Relaxed structures from a DFT study of the In vacancy at the In core of the Lomer edge dislocation in InP (F-43m)

They can include metastable forms and reference structures, such as a clean host or a free molecule. Learned potentials proposed many of the starting structures, and made any amorphous part.

The defect in the dipole's cell (In279P280, charge -2, net moment 0.9 μB), relaxed in r2SCAN:
559
Lattice="20.6708 -20.9767 -2.0937 20.6722 20.9767 2.0832 0 0 16.707" pbc="T T T"
P 6.972 -5.34 -0.059
In 20.698 -18.77 -0.011
P 22.855 -17.27 -0.011
P 18.73 -17.203 -0.006
In 25.409 -12.853 -0.014
In 21.266 -12.78 -0.004
In 17.208 -12.648 0
In 13.129 -12.446 0.001
P 27.557 -11.383 -0.009
P 23.363 -11.287 -0.007
P 19.284 -11.204 -0.001
P 11.02 -11.09 0.006
P 15.23 -11.096 0.009
In 8.924 -6.902 -0.008
In 13.087 -6.9 -0.002
In 17.183 -6.824 -0.003
In 21.2 -6.742 -0.003
In 25.362 -6.748 -0.006
In 29.586 -6.674 -0.006
In 33.796 -6.669 -0.006
P 11.002 -5.529 0.01
P 15.105 -5.42 -0.005
P 19.123 -5.223 -0.006
P 23.238 -5.23 -0.006
P 27.416 -5.186 -0.006
P 35.962 -5.183 -0.008
P 31.688 -5.081 -0.007
In 12.392 -1.192 -0.012
In 1.568 -0.769 -0.013
In 16.316 -0.832 -0.008
In 20.476 -0.762 -0.005
In 24.687 -0.735 -0.006
In 28.955 -0.653 -0.008
In 34.425 -0.653 -0.009
In 38.696 -0.736 -0.013
P 9.068 -2.488 1.986
In 8.487 1.948 1.955
P 20.225 -20.209 2.083
In 23.125 -15.807 2.083
In 19.008 -15.744 2.085
P 25.297 -14.359 2.082
P 21.118 -14.255 2.084
P 17.117 -14.082 2.087
In 19.292 -9.752 2.084
In 23.373 -9.782 2.082
In 27.551 -9.833 2.081
In 11.013 -9.67 2.085
In 15.206 -9.677 2.089
P 8.915 -8.297 2.089
P 13.111 -8.296 2.094
P 25.457 -8.274 2.081
P 17.266 -8.245 2.087
P 21.32 -8.23 2.082
P 29.616 -8.233 2.081
In 10.992 -4.072 2.068
In 7.073 -3.96 2.065
In 14.971 -3.99 2.079
In 18.894 -3.757 2.083
In 23.017 -3.741 2.082
In 27.267 -3.668 2.082
In 36.119 -3.664 2.079
In 31.693 -3.523 2.08
P 12.96 -2.548 2.075
P 16.789 -2.266 2.082
P 5.256 -2.238 2.063
P 20.882 -2.219 2.083
P 25.046 -2.209 2.082
P 38.336 -2.207 2.077
P 29.361 -2.117 2.08
P 34.02 -2.116 2.08
In 13.534 2.008 2.073
In 4.197 2.153 2.068
In 17.834 2.187 2.082
In 22.013 2.217 2.083
In 26.093 2.256 2.082
In 37.289 2.253 2.078
In 29.914 2.755 2.082
In 33.469 2.754 2.079
P 11.028 3.183 2.063
P 6.456 3.566 2.061
P 15.588 3.607 2.081
P 19.859 3.723 2.084
P 23.981 3.779 2.083
P 27.809 4.074 2.082
P 35.574 4.072 2.079
P 31.691 4.471 2.081
In 8.945 7.961 2.075
In 13.108 7.996 2.089
In 17.322 8.169 2.084
In 21.457 8.219 2.086
In 25.509 8.338 2.085
In 29.583 8.532 2.085
P 11.018 9.577 2.085
P 15.166 9.622 2.089
P 19.368 9.719 2.085
P 23.441 9.792 2.089
P 27.486 9.887 2.087
In 17.359 14.246 2.087
In 21.516 14.241 2.091
In 25.563 14.212 2.063
P 19.478 15.754 2.084
P 23.583 15.754 2.092
In 20.699 -18.772 4.177
P 22.855 -17.271 4.176
P 18.731 -17.206 4.173
In 25.408 -12.852 4.178
In 21.264 -12.779 4.172
In 17.203 -12.642 4.172
In 13.123 -12.44 4.173
P 27.557 -11.383 4.172
P 23.361 -11.286 4.172
P 19.281 -11.202 4.171
P 11.017 -11.078 4.173
P 15.225 -11.09 4.172
In 8.943 -6.879 4.174
In 13.067 -6.868 4.172
In 17.176 -6.815 4.171
In 21.201 -6.744 4.167
In 25.363 -6.749 4.169
In 29.587 -6.674 4.168
In 33.798 -6.669 4.167
P 10.999 -5.471 4.173
P 6.949 -5.367 4.174
P 15.1 -5.406 4.172
P 19.124 -5.225 4.17
P 23.239 -5.232 4.17
P 27.418 -5.186 4.169
P 35.965 -5.182 4.167
P 31.69 -5.081 4.168
In 9.634 -1.207 4.174
In 12.379 -1.205 4.173
In 1.566 -0.766 4.177
In 5.727 -0.838 4.177
In 16.314 -0.832 4.172
In 20.475 -0.763 4.171
In 24.687 -0.736 4.171
In 28.956 -0.654 4.169
In 34.428 -0.653 4.168
In 38.698 -0.736 4.166
P 7.932 0.642 4.176
P 14.106 0.626 4.173
P 3.745 0.735 4.177
P 18.292 0.742 4.172
P 22.485 0.77 4.171
P 26.692 0.837 4.17
P 36.69 0.835 4.167
P 30.574 1.372 4.169
P 32.808 1.373 4.167
In 11.018 4.755 4.175
In 6.67 5.036 4.176
In 15.389 5.097 4.173
In 19.597 5.199 4.174
In 23.709 5.244 4.172
In 27.696 5.508 4.172
In 35.689 5.505 4.169
In 31.692 5.823 4.17
P 8.923 6.403 4.175
P 13.119 6.421 4.174
P 17.436 6.659 4.173
P 21.607 6.743 4.175
P 25.599 6.902 4.173
P 29.589 7.138 4.172
P 33.796 7.137 4.172
In 11.019 11.141 4.175
In 15.173 11.174 4.174
In 19.355 11.221 4.176
In 23.444 11.26 4.167
In 27.496 11.3 4.173
P 13.091 12.748 4.175
P 17.266 12.723 4.174
P 21.404 12.762 4.179
P 25.47 12.775 4.158
In 19.703 17.244 4.17
In 23.83 17.236 4.165
P 21.832 18.763 4.168
P 20.224 -20.214 6.264
In 23.125 -15.802 6.269
In 19.006 -15.743 6.261
P 25.301 -14.358 6.274
P 21.115 -14.252 6.259
P 17.115 -14.081 6.256
In 19.289 -9.75 6.257
In 23.364 -9.768 6.253
In 27.551 -9.826 6.258
In 11.013 -9.67 6.262
In 15.205 -9.677 6.255
P 8.915 -8.296 6.259
P 13.11 -8.297 6.251
P 25.455 -8.27 6.257
P 17.263 -8.244 6.257
P 21.312 -8.222 6.256
P 29.617 -8.23 6.256
In 10.993 -4.073 6.278
In 7.073 -3.96 6.283
In 14.971 -3.991 6.266
In 18.895 -3.759 6.259
In 23.017 -3.743 6.258
In 27.267 -3.669 6.258
In 36.12 -3.665 6.256
In 31.693 -3.524 6.257
P 12.961 -2.549 6.271
P 16.79 -2.267 6.262
P 5.256 -2.239 6.292
P 20.882 -2.22 6.259
P 25.046 -2.21 6.259
P 38.337 -2.208 6.256
P 29.361 -2.118 6.257
P 34.02 -2.117 6.256
In 13.534 2.008 6.274
In 4.198 2.153 6.285
In 17.834 2.186 6.263
In 22.013 2.216 6.26
In 26.093 2.254 6.259
In 37.29 2.251 6.257
In 29.914 2.752 6.258
In 33.469 2.752 6.256
P 11.029 3.183 6.286
P 6.457 3.566 6.291
P 15.588 3.607 6.266
P 19.859 3.721 6.262
P 23.981 3.778 6.26
P 27.808 4.071 6.259
P 35.575 4.069 6.256
P 31.691 4.468 6.257
In 8.944 7.962 6.275
In 13.109 7.996 6.258
In 17.322 8.167 6.263
In 21.467 8.228 6.26
In 25.509 8.34 6.259
In 29.584 8.537 6.257
P 11.018 9.577 6.264
P 15.168 9.622 6.259
P 19.369 9.715 6.261
P 23.45 9.807 6.26
P 27.485 9.89 6.258
In 17.361 14.246 6.26
In 25.548 14.191 6.258
In 21.525 14.256 6.26
P 19.48 15.758 6.26
P 23.598 15.775 6.26
P 9.068 -2.489 6.36
In 8.488 1.946 6.397
P 18.719 -17.204 8.349
In 21.259 -12.775 8.345
In 25.391 -12.817 8.34
In 17.204 -12.646 8.342
In 13.127 -12.446 8.345
P 27.557 -11.374 8.346
P 23.344 -11.265 8.342
P 19.277 -11.2 8.344
P 11.019 -11.089 8.341
P 15.227 -11.095 8.336
In 13.088 -6.902 8.347
In 17.183 -6.824 8.348
In 21.2 -6.742 8.347
In 25.361 -6.747 8.346
In 29.586 -6.673 8.346
In 33.797 -6.668 8.344
P 11.003 -5.532 8.336
P 19.122 -5.223 8.35
P 23.237 -5.229 8.348
P 27.416 -5.186 8.347
P 35.963 -5.182 8.343
P 31.689 -5.081 8.345
In 20.476 -0.764 8.348
In 24.687 -0.737 8.348
In 28.955 -0.655 8.346
In 34.426 -0.655 8.346
In 38.697 -0.737 8.347
P 22.485 0.769 8.348
P 26.691 0.836 8.347
P 36.687 0.834 8.345
P 30.572 1.372 8.347
P 32.806 1.372 8.345
In 23.709 5.243 8.348
In 27.696 5.508 8.345
In 35.688 5.505 8.343
In 31.692 5.823 8.344
P 21.608 6.743 8.346
P 25.599 6.902 8.346
P 29.589 7.139 8.343
P 33.795 7.138 8.341
In 15.174 11.177 8.345
In 19.357 11.225 8.344
In 27.496 11.3 8.343
P 17.268 12.725 8.347
P 13.093 12.752 8.349
P 21.407 12.765 8.342
In 20.685 -18.773 8.36
P 22.83 -17.267 8.352
In 8.924 -6.903 8.357
P 15.105 -5.42 8.35
P 6.972 -5.341 8.408
In 12.391 -1.192 8.358
In 5.727 -0.859 8.446
In 1.569 -0.77 8.367
In 16.316 -0.834 8.352
P 14.12 0.633 8.373
P 3.746 0.726 8.374
P 18.296 0.74 8.351
In 11.059 4.779 8.38
In 6.672 5.02 8.409
In 15.395 5.094 8.361
In 19.599 5.198 8.35
P 8.928 6.397 8.367
P 13.143 6.447 8.35
P 17.44 6.659 8.353
In 11.021 11.146 8.35
In 23.445 11.261 8.351
P 25.471 12.776 8.359
In 19.703 17.243 8.351
In 23.83 17.236 8.355
P 21.832 18.762 8.351
In 9.653 -1.134 8.51
P 7.918 0.67 8.646
P 20.211 -20.228 10.437
In 23.103 -15.793 10.435
In 18.995 -15.74 10.436
P 25.245 -14.298 10.435
P 21.098 -14.242 10.436
P 17.107 -14.075 10.434
In 19.297 -9.756 10.435
In 23.367 -9.769 10.436
In 27.55 -9.824 10.435
In 11.02 -9.692 10.434
In 15.224 -9.701 10.429
P 8.92 -8.326 10.433
P 13.126 -8.333 10.421
P 17.271 -8.252 10.434
P 25.455 -8.268 10.435
P 21.315 -8.223 10.436
P 29.618 -8.229 10.434
In 18.887 -3.757 10.44
In 23.011 -3.741 10.437
In 27.263 -3.669 10.436
In 36.116 -3.665 10.432
In 31.69 -3.524 10.434
P 12.954 -2.6 10.42
P 16.776 -2.265 10.448
P 20.873 -2.218 10.439
P 25.04 -2.209 10.437
P 38.331 -2.212 10.433
P 29.357 -2.117 10.435
P 34.015 -2.118 10.434
In 17.84 2.188 10.441
In 22.014 2.216 10.437
In 26.092 2.255 10.435
In 37.282 2.251 10.434
In 29.911 2.755 10.434
In 33.464 2.752 10.434
P 19.865 3.721 10.44
P 23.982 3.778 10.437
P 27.806 4.074 10.435
P 35.568 4.072 10.431
P 31.688 4.47 10.433
In 13.119 8.019 10.434
In 17.329 8.178 10.436
In 21.461 8.222 10.433
In 25.51 8.339 10.433
In 29.582 8.533 10.43
P 11.02 9.587 10.439
P 15.177 9.635 10.435
P 19.374 9.725 10.435
P 23.444 9.794 10.43
P 27.486 9.889 10.429
In 17.359 14.246 10.437
In 21.518 14.242 10.431
P 19.478 15.754 10.438
P 23.584 15.756 10.43
In 11.045 -4.19 10.451
In 14.989 -4.017 10.45
In 7.034 -3.907 10.525
P 5.213 -2.224 10.543
In 13.524 2.043 10.461
In 4.16 2.143 10.501
P 11.109 3.221 10.462
P 6.422 3.537 10.506
P 15.605 3.6 10.454
In 8.948 7.969 10.453
In 25.563 14.211 10.455
P 9.171 -2.539 10.701
In 8.498 1.949 11.002
In 20.683 -18.772 12.513
P 22.828 -17.266 12.519
P 18.718 -17.202 12.524
In 21.26 -12.775 12.527
In 25.391 -12.817 12.531
In 17.204 -12.647 12.526
In 13.129 -12.446 12.527
P 27.557 -11.374 12.523
P 23.345 -11.265 12.53
P 19.278 -11.2 12.526
P 11.021 -11.089 12.528
P 15.229 -11.094 12.526
In 13.122 -6.963 12.527
In 8.942 -6.932 12.528
In 17.2 -6.836 12.526
In 21.205 -6.745 12.526
In 25.362 -6.748 12.525
In 29.586 -6.673 12.523
In 33.797 -6.667 12.524
P 11.046 -5.599 12.527
P 6.94 -5.441 12.528
P 15.114 -5.446 12.527
P 19.129 -5.226 12.526
P 23.239 -5.23 12.525
P 27.416 -5.186 12.524
P 35.961 -5.182 12.522
P 31.688 -5.08 12.523
In 12.245 -1.386 12.526
P 9.576 -1.319 12.524
In 1.584 -0.76 12.53
In 16.216 -0.827 12.526
In 20.44 -0.763 12.525
In 24.672 -0.735 12.525
In 28.949 -0.653 12.523
In 34.419 -0.654 12.522
In 38.686 -0.736 12.52
In 6.104 -0.618 12.535
P 13.93 0.547 12.527
P 3.773 0.64 12.53
P 18.233 0.722 12.525
P 22.461 0.764 12.525
P 26.681 0.835 12.524
P 36.675 0.833 12.521
P 30.565 1.375 12.524
P 32.799 1.371 12.521
In 11.109 4.808 12.53
In 6.596 5.1 12.529
In 15.411 5.114 12.527
In 19.605 5.202 12.525
In 23.712 5.245 12.524
In 27.697 5.51 12.523
In 35.683 5.506 12.519
In 31.69 5.825 12.521
P 8.923 6.395 12.528
P 13.167 6.48 12.527
P 17.455 6.674 12.526
P 21.612 6.746 12.524
P 25.601 6.905 12.523
P 29.588 7.142 12.521
P 33.793 7.141 12.519
In 11.023 11.149 12.528
In 15.174 11.18 12.527
In 19.355 11.226 12.525
In 23.426 11.243 12.52
In 27.491 11.287 12.522
P 17.266 12.726 12.527
P 25.453 12.745 12.518
P 13.093 12.754 12.528
P 21.402 12.766 12.524
In 19.704 17.245 12.527
In 23.841 17.226 12.516
P 21.832 18.749 12.531
In 8.485 1.94 14.051
P 9.169 -2.533 14.348
In 7.034 -3.905 14.53
P 5.209 -2.227 14.52
P 20.222 -20.213 14.609
In 23.124 -15.801 14.603
In 19.005 -15.741 14.612
P 25.301 -14.359 14.597
P 21.115 -14.251 14.614
P 17.115 -14.078 14.616
In 19.297 -9.757 14.617
In 23.367 -9.77 14.62
In 27.552 -9.827 14.611
In 11.02 -9.692 14.621
In 15.224 -9.701 14.624
P 8.92 -8.326 14.623
P 13.126 -8.333 14.633
P 17.272 -8.253 14.619
P 25.456 -8.27 14.614
P 21.316 -8.224 14.617
P 29.617 -8.23 14.612
In 11.042 -4.187 14.601
In 14.988 -4.016 14.603
In 18.887 -3.756 14.612
In 23.011 -3.741 14.613
In 27.263 -3.668 14.612
In 36.115 -3.665 14.611
In 31.69 -3.524 14.612
P 12.953 -2.599 14.633
P 16.776 -2.264 14.604
P 20.873 -2.217 14.612
P 25.04 -2.209 14.613
P 38.33 -2.212 14.609
P 29.357 -2.117 14.611
P 34.015 -2.118 14.611
In 13.522 2.046 14.592
In 4.157 2.144 14.559
In 17.84 2.188 14.61
In 22.015 2.217 14.613
In 26.092 2.256 14.612
In 37.281 2.252 14.606
In 29.911 2.756 14.613
In 33.464 2.754 14.607
P 11.106 3.218 14.594
P 6.418 3.538 14.552
P 15.605 3.601 14.6
P 19.865 3.721 14.611
P 23.982 3.779 14.612
P 27.806 4.075 14.612
P 35.568 4.074 14.609
P 31.688 4.472 14.61
In 8.948 7.968 14.604
In 13.119 8.019 14.622
In 17.328 8.177 14.617
In 21.461 8.222 14.614
In 25.507 8.338 14.613
In 29.584 8.533 14.611
P 11.02 9.587 14.617
P 15.177 9.635 14.62
P 19.373 9.724 14.616
P 23.442 9.796 14.614
P 27.485 9.884 14.612
In 17.357 14.247 14.616
In 21.518 14.248 14.615
In 25.514 14.163 14.613
P 19.474 15.755 14.615
P 23.581 15.761 14.614
P 7.916 0.67 16.415
In 9.653 -1.132 16.543
In 5.726 -0.859 16.615
In 6.672 5.019 16.65
P 14.12 0.635 16.68
P 3.745 0.727 16.687
P 18.296 0.742 16.7
P 22.486 0.771 16.702
P 26.691 0.838 16.701
P 36.686 0.836 16.697
P 30.573 1.374 16.7
P 32.806 1.374 16.697
In 11.059 4.778 16.674
In 15.395 5.095 16.693
In 19.598 5.198 16.701
In 23.709 5.244 16.701
In 27.696 5.51 16.701
In 35.688 5.506 16.698
In 31.693 5.825 16.7
P 8.929 6.396 16.69
P 13.142 6.447 16.705
P 17.44 6.66 16.701
P 21.607 6.742 16.702
P 25.599 6.904 16.702
P 29.589 7.141 16.701
P 33.796 7.141 16.701
In 11.021 11.146 16.706
In 15.172 11.177 16.71
In 19.354 11.226 16.705
In 23.426 11.243 16.707
In 27.491 11.287 16.702
P 17.265 12.725 16.706
P 25.453 12.745 16.707
P 13.092 12.752 16.706
P 21.402 12.765 16.705
In 19.703 17.245 16.703
In 23.838 17.224 16.714
P 21.831 18.749 16.697
